Computed values

We ran DFT-HSE06 on a Bi-for-Al substitution in ordered AlSb0.75As0.25 (P-43m, no. 215) (chemically ordered alloy) and found that its Bi–As nearest-neighbour bond length for charge +2 is 2.74 angstrom, its off-centre displacement of the Bi atom at charge +2 is 0.07 angstrom, its Bi–Sb nearest-neighbour bond length for charge 0 is 2.92 angstrom and its off-centre displacement of the Bi atom at charge 0 is 0.08 angstrom.